As measured, C (diamond, Fd-3m) at ambient pressure has a smallest direct gap of 7.3 eV (Γ25'v to Γ15c). With GGA-PBEsol, we obtain for C (Fd-3m) (at 12 GPa) a calculated smallest direct gap of 5.633 eV.

Calculations on zinc blende SnGe (+1.5% biaxial strain in the (001) plane) with GFN1-xTB (tight binding) yield a volume of 29 Å³/atom.